compound & symmetry & system & method & result \\
\hline
D022 NbPd3 & I4/mmm & In substituting for Nb, 1 in 9 & HSE06 & density of states within about 0.4 eV of the Fermi energy 0.338 states/eV per atom \\
Ca2 Sr1 Zn3(1 1 0) surface & #123 & 10.4 Å thick film & GGA-PBEsol & vacuum work function 3.02 eV \\